Computed values

Formula & Symmetry & Case & Theory & Theoretical bandgap energy [eV] \\
\hline
Ca2CdI6 & P-31m & sheet, 2 layers & rVV10 & 2.47 \\